According to PBE+D3(BJ), rhombohedral GaVGe<sub>2</sub> (#160) (at 3 GPa) has a density of electronic states g(E) within roughly 0.2 eV on either side of the Fermi level of 0.697 states/eV per atom and an average v<sub>F</sub> of 4.308 10⁵ m/s.
According to DFT-LDA, orthorhombic BaSrCoNiO<sub>5</sub> (#47) (at 8 GPa) has a density of electronic states g(E) within roughly 0.2 eV on either side of the Fermi level of 0.746 states/eV per atom, a degree of spin polarisation around E<sub>F</sub> of -71.33 % and a maximum local spin moment of 1.794 μ_B.